{"compound": "a regular Hf-O bond near the interface of amorphous HfO2 on monolayer WSe2", "system": "2.4 Å into the amorphous HfO2 from interface 1, total charge 0, reaction: Hf-O + H2O → Hf-OH + H-O", "method": "RPBE", "remark": "one path at one site in one model; not checked against measurements", "forward reaction barrier [eV]": 1.01}
{"compound": "gas-phase reaction Hf(OtBu)4 + HF → HfF(OtBu)3 + tBuOH", "method": "r2SCAN-D4//PBE0-D3(BJ)", "remark": "not checked against measurements; the saddle lies below the separated products; the reactants first form a complex; the barrier from the reactants' complex may be much higher", "single-step enthalpy of the transition state relative to separated reactants at 298 K [kJ/mol]": -57.0}
{"compound": "β-Si3N4(0001) slab capped with 6.0 OH/nm² and 6.0 NH/nm²", "system": "etch step (*N)2SiF2 + HF(g) + NH3(g) → (*N)SiF3 + *NH + NH3(g) (HF breaking the Si-N back bond, with NH3 as the proton's relay; once the site has reacted with 1 HF; the site also has a dative bond to *NH2), 1.50 nm² cell", "method": "r2SCAN+rVV10", "remark": "the surface is metastable, as it has a lower form", "new Si-F bond length in the product [Å]": 1.68, "new N-H bond length in the product [Å]": 1.01}
{"compound": "CH3NH adsorbed on the Al/Ir termination of IrAl(110)", "method": "optB88-vdW//rev-vdW-DF2", "remark": "the same calculation in rev-vdW-DF2 missed its lab check", "formation energy E_f with respect to gaseous CH4, NH3 and H2 [eV]": 0.33}
{"compound": "rutile TiO2 with 1 In for Ti and 1 Ta for Ti in 8 formula units", "system": "lowest arrangement found, stress-free, space group Cm, the ideal rutile cell's axes a ≤ b, single domain at 0 K and fixed strain", "method": "LDA", "remark": "the same calculation in r2SCAN+rVV10 missed its lab check; functionals give different space groups; seems to include a switch that may be irreversible; the cell is polar, so this may be a frozen ferroelectric's response; undoped rutile TiO2 comes out much too soft", "ΔD/(ε0 ΔE) along a between E = ±1 MV/cm": 211, "field-induced polarization along a at 1 MV/cm (stiffer sense) [μC/cm²]": 16.08, "a-axis stored energy density U at 1 MV/cm for the stiffer polarity [J/cm³]": 6.87, "a-axis polarisation induced by a field of 1 MV/cm in the more polarisable sense [μC/cm²]": 21.16, "volumetric energy density on charging to 1 MV cm⁻¹ in the dielectrically softer sense along a [J/cm³]": 7.10}
{"compound": "interstitial N in a stack of monoclinic HfO2(010) between W(110) electrodes", "system": "1.3 Å from the electrode's outer plane at interface 1, 9.4×10¹³ per cm²", "method": "r²SCAN", "remark": "one site in one model; only its sign was checked against measurements", "change in n-type Schottky barrier height, ΔSBH_n (positive with rising EWF) [eV]": 0.10}
{"compound": "free-standing Hf0.5Zr0.5O2 slab (parent phase: polar orthorhombic Pca21, orientation: (001), cation layers: 2)", "system": "polar axis c, Hf and Zr in alternate planes, with 2 H2O taken up on each face and 1 × (H⁺ taken off on the positive face and H⁺ added on the negative face) per 26 Å² cell", "method": "one-shot HSE06 on r2SCAN+rVV10 orbitals and geometries", "remark": "this method missed its lab check; sensitive to the arrangement of H; the k-mesh can miss a band edge", "ionization energy (IE) from the bulk VBM at the face with positive polarization charge [eV]": 6.82, "ionisation potential from the bulk valence band maximum at the negatively polarised face [eV]": 6.99}
{"compound": "amorphous TiO2 with 4.1 OH per nm²", "system": "reaction O-H* + HfCl4 → O-HfCl3* + HCl at a full inhibitor layer of 3-hexyne (bound by hexyne + H* → C6H11*; 2.7 per nm²), less one molecule per cell,, 1.46 nm² cell", "method": "HSE06-D3(BJ)//r2SCAN+rVV10", "remark": "not checked against measurements; one patch of a glass that a learned potential made; the separated products may be too high", "ΔE, separated reactants → separated products [eV]": -0.90}
{"compound": "N on O's site in amorphous In-Zn oxide (In:Zn = 5:1)", "system": "at an O site originally bonded to Zn at 2.07 Å, In at 2.16 Å, In at 2.19 Å, In at 2.33 Å, Fermi level at the conduction band minimum, against ½N2 and ½O2", "method": "HSE06", "remark": "a learned potential made the glass; not checked against measurements, and a related check on crystals missed; a single hole may be bound too weakly; one site in one model", "E_f (q = 0) [eV]": 4.95}
{"compound": "wurtzite ZnO with Be on 4.17% of the cation sites", "system": "stress-free, one quasi-random Zn46Be2O48 cell", "method": "r²SCAN", "remark": "not checked against measurements", "low-frequency dielectric constant for E ⊥ c, clamped cell": 8.77, "clamped static relative permittivity along the c axis": 9.58}
{"compound": "C54 TiSi2(001) / 7 atomic planes of N-terminated rock-salt TiN(111) / C54 TiSi2(001) junction", "system": "listed from the bottom up, matched at 3:7:3 surface cells, strained by up to 3%, each crystal's close-packed rows turned from the last one's by 18° then 18°, with a the shortest axis and c the longest", "method": "r2SCAN + Landauer transport", "remark": "this method missed its lab check on sharp joins of pure metals; an idealized interface", "ASR (area-specific resistance) [fΩ m²]": 2.99, "⟨R⟩, average electron reflection probability [%]": 61.8, "area-normalised Landauer conductance, G/A [×10¹⁵ S/m²]": 0.2071}
{"compound": "transition state in the aqueous oxidation of the Ge-Ge bond of GeH(GeH3)2-GeH3 (a cluster model of germanium) by H2O2", "system": "3 further explicit waters, etchant at 1 mol/L, one-step oxidation; at this point: 2 Ge-O bonds form, Ge-Ge breaks, O-O breaks and 4 H transfers", "method": "B3LYP-D4/C-PCM", "germanium–germanium separation along the bond to the leaving group [Å]": 2.630, "modulus of the imaginary frequency ωi [cm^-1]": 533, "Ge-O distance (forming bond) [Å]": 2.378, "attack angle relative to the bond to the leaving group [deg]": 55}
{"compound": "reaction Al(CH3)* → Al* + CH3* on Al-terminated RuAl(100)", "method": "harmonic transition-state theory on optB88-vdW//rev-vdW-DF2", "remark": "the same calculation in rev-vdW-DF2 missed its lab check on barriers", "base-10 logarithm of the forward reaction rate constant in s⁻¹ at 200 °C": 11.5, "base-10 logarithm of the forward reaction rate constant in s⁻¹ at 300 °C": 11.7, "base-10 logarithm of the forward reaction rate constant in s⁻¹ at 400 °C": 11.8, "log10(k_rev/s⁻¹) at 300 °C, per site at unit coverages": 8.8}
{"compound": "H interstitial in an amorphous In-Zn mixed oxide (In:Zn = 1:5 by moles of metal)", "system": "Fermi level at the conduction band minimum, against ½H2", "method": "HISS", "remark": "a learned potential made the glass; the activation energy is too high, to judge by measurements", "standard deviation over samples of the minimum E_form plus long-range migration barrier, charge state +1 [eV]": 0.11}
{"compound": "one Ag adatom on unsupported graphene with a tri-vacancy", "method": "rev-vdW-DF2 on r2SCAN+rVV10 geometries", "remark": "the same calculation in r2SCAN+rVV10 missed its lab check", "Eb at the lowest-energy site, relative to the free atom (positive = bound) [eV]": 2.89, "transition-state energy for penetration relative to the free atom [eV]": -2.10, "energy change from an adatom on the pristine sheet to the most stable site [eV]": -2.72, "energy of the penetration transition state referenced to the adatom on the pristine sheet [eV]": -1.94}
{"compound": "amorphous indium gallium oxide with an atomic In:Ga ratio of 1:5", "system": "O atom (bonded to 1 In and 2 Ga; 2.95 Å from the defect) (the lower in coupling of 2 such) at an O vacancy holding two H (charge 0; as two H on metals; the missing O was bonded to 3 Ga; nearest metals Ga at 2.0 Å, Ga at 2.0 Å, Ga at 2.5 Å, Ga at 3.2 Å and Ga at 3.6 Å)", "method": "LAK on r2SCAN geometries", "remark": "such values missed their lab check; a learned potential made the glass; the sign means little, as η is near 1", "NQCC C_Q for ¹⁷O [MHz]": 3.97}
{"compound": "bare Si(100), with buckled dimers (p(2×2))", "system": "one impact of a neutral 50 eV Ar atom, incident along the normal, on a line that passes 1.79 Å from Si at the top and 0.84 Å from Si 1.4 Å below the top, slab at 0 K, at the moment of the greatest force on the projectile", "method": "r2SCAN+rVV10 on r2SCAN geometries", "remark": "not checked against measurements; one trajectory, not a mean", "E_pot relative to the resting slab plus the isolated projectile [eV]": 15.42}
{"compound": "bare Cu(111) slab", "system": "reaction [C4H9O3P]H* + Hf(NEtMe)4 → [C4H9O3P]Hf(NEtMe)3* + HNEtMe (Hf(NEtMe)4 = tetrakis(ethylmethylamido)hafnium) at a full inhibitor layer of butylphosphonic acid (bound by BuPO3H2 → PC4H10O3* + ½ H2; 5.4 per nm²), less one molecule per cell,, 1.48 nm² cell", "method": "rev-vdW-DF2//r2SCAN+rVV10", "remark": "not checked against measurements; a chelated product may be lower; a product has no bond to the surface, and might desorb; the reference layer relaxed to a lower form; the separated products may be too high", "ΔE, separated reactants → separated products [eV]": 0.75}
{"compound": "clean m-HfO2(-111)", "system": "F atom (in C5HF6O2; bonded to C; F-C 1.33 Å; one of 2 alike) of reacted hexafluoroacetylacetone (enol) (split into C5HF6O2 (on Hf) and H (on O)), coverage 0.76 per nm²", "method": "PBEsol ΔSCF on r2SCAN+rVV10 geometries", "remark": "not checked against measurements; other products may be lower", "F 1s binding energy shift relative to F bonded to C in gas-phase hexafluoroacetylacetone (1.34 Å from its heavy neighbor) [eV]": -0.52}
{"compound": "copper film strained to the in-plane lattice constant of bare TiC(100)", "system": "1 monolayer", "method": "r2SCAN+rVV10", "work function [eV]": 4.57, "shortest distance between the first layer and substrate C atoms [Å]": 1.90, "average Bader charge of the first-layer atoms [e]": 0.00, "absolute Hirshfeld spin moment per atom of the top layer [Bohr magnetons]": 0.29, "top-layer d-band center, εd − EF [eV]": -2.51}
{"compound": "amorphous InGaZnO4 (quenching rate = 270 K/ps) with one O atom replaced by N", "system": "at an O site originally bonded to Ga at 1.82 Å, In at 2.13 Å, In at 2.18 Å", "method": "HISS", "remark": "a learned potential made the glass; not checked against measurements, and a related check on crystals missed; one site in one model", "energy of the oxygen vacancy filling reaction with half a molecule of N2 (defect charge 0 unfilled and -1 filled, Fermi level at the conduction band minimum, negative if favoured) [eV]": 0.39, "energy of the oxygen vacancy filling reaction with half a molecule of N2 (defect charge +2 unfilled and -1 filled, Fermi level at the conduction band minimum, negative if favoured) [eV]": -0.55}
{"compound": "Ga2O3 with an amorphous structure", "system": "O atom (bonded to 3 Ga; 2.66 Å from the defect) at an O vacancy (charge 0; the missing O was bonded to 3 Ga; nearest metals Ga at 1.5 Å, Ga at 1.7 Å, Ga at 2.0 Å, Ga at 2.8 Å and Ga at 3.1 Å)", "method": "r²SCAN", "remark": "not checked against measurements; a learned potential made the glass; with the core hole its sign may differ", "initial-state contribution to the O 1s binding energy shift from the average over O atoms in the defect-free film [eV]": 0.29, "initial-state O 1s core-level binding energy shift relative to the same atom in the defect-free structure [eV]": 0.24}
{"compound": "one Cu atom on free-standing monolayer 1T-TiS2 with two S vacancies, one in each face and as close as they can be", "method": "RPBE on r2SCAN+rVV10 geometries", "remark": "not checked against measurements; the empty opening is metastable; a trap on the path costs more to leave; assumes that the spin changes freely", "Eb for penetration through the sheet, from the landing site [eV]": 0.66}
{"compound": "splitting of the Si–N linkage of Si(OSiH3)2(OH)-NHSiH3 (a molecular model of silicon oxynitride) by a molecule of HF in aqueous media", "system": "3 further explicit waters, etchant at 1 mol/L, associative path", "method": "ωB97M-V/C-PCM//B3LYP-D4", "remark": "this method missed its lab check; the change with temperature is unreliable; ωB97M-V's Si-N barriers are far below those from measured etch rates", "log10 k (Eyring, per bond, k in s⁻¹, 80 °C, 1 M etchant)": 2.2}
{"compound": "the aqueous cleavage of the Si-O bond of SiF3-OSi(OH)2F (a cluster model of SiO2) by HF", "system": "3 further explicit waters, etchant at 1 mol/L, associative path", "method": "LC-ωPBE-D3(BJ)/SMD//B3LYP-D4", "remark": "this method missed its lab check", "relative Gibbs energy of the pre-reactive complex (25 °C, separated reactants as zero) [kJ/mol]": 19.0, "Gibbs free energy of the first transition state (Si-F bond formation and H transfer) relative to the separated reactants at 25 °C [kJ/mol]": 24.0, "relative Gibbs energy of intermediate 1 (adduct, 25 °C, separated reactants = 0) [kJ/mol]": -6.5, "ΔG(separated reactants → TS2) for Si–O bond formation with transfer of H at 25 °C [kJ/mol]": 12.3, "Gibbs free energy change from the separated reactants to the second intermediate, an adduct, at 25 °C [kJ/mol]": 5.8, "ΔG(INT3, adduct) vs. separated reactants at 25 °C [kJ/mol]": -2.6}
{"compound": "reaction of adsorbed SiF with adsorbed H to form adsorbed HF and adsorbed Si on iridium (211)", "method": "harmonic transition-state theory on optB88-vdW//rev-vdW-DF2", "remark": "the same calculation in rev-vdW-DF2 missed its lab check on barriers", "log10(kf/s⁻¹) at 200 °C, per site at unit coverages": -10.2, "log10(kf/s⁻¹) at 300 °C, per site at unit coverages": -6.0, "log10(kf/s⁻¹) at 400 °C, per site at unit coverages": -3.0, "log10(k_rev/s⁻¹) at 300 °C, per site at unit coverages": 11.0}
{"compound": "Si-terminated C49-TiSi2(021) slab (cell edges a < c < b) with adsorbed SiCl", "method": "rev-vdW-DF2", "remark": "this method missed its lab check", "formation energy E_f with respect to gaseous SiH4, HCl and H2 [eV]": -1.55}
{"compound": "BuNH2 adsorbed on 4H-SiC(0001), with one OH on each top Si atom", "system": "coverage 1.02 per nm², intact", "method": "RPBE-D3//r2SCAN+rVV10", "remark": "not checked against measurements; an idealized termination", "adsorption energy E_ads (negative = exothermic) [eV]": -0.64}
{"compound": "amorphous In-Zn oxide (In:Zn = 1:3)", "system": "O atom (bonded to 1 In and 3 Zn at 1.97 to 2.16 Å), defect-free, quenched sample 1", "method": "r2SCAN with semicore states", "remark": "such values missed their lab check; a learned potential made the glass", "NQCC C_Q for ¹⁷O [MHz]": 1.39}
{"compound": "Sb adatom on freestanding h-BN (monolayer) with a Stone-Wales bond-rotation defect", "system": "where it lands from below", "method": "r2SCAN+rVV10", "remark": "this method missed its lab check; the atom heals the defect", "h above the central plane of the sheet [Å]": -2.50}
{"compound": "amorphous 1:3:6 indium-gallium-zinc oxide", "system": "Zn atom (bonded to 4 O; 2.57 Å from the defect) at interstitial H (charge -1; as a hydroxyl; nearest metals Zn at 2.4 Å, Zn at 2.4 Å, Zn at 2.6 Å, Zn at 2.7 Å and In at 2.7 Å)", "method": "HSE06 on r2SCAN geometries", "remark": "such values missed their lab check; a learned potential made the glass; it may ionize in a larger cell; metals trap two of the electrons, and in HSE06 such forms are almost never as stable as charge +1", "⁶⁷Zn NMR quadrupolar coupling parameter C_Q [MHz]": 25.5}
{"compound": "GaAs", "system": "point defect O_i, charge -2, atom: Ga with 1 O at 2.06 Å and 4 As at 2.45 to 2.70 Å, 2.1 Å from the defect", "method": "r²SCAN", "QTAIM atomic charge of Ga in the ground state [e]": 0.88, "defect-induced change in the Bader charge on gallium [e]": 0.21}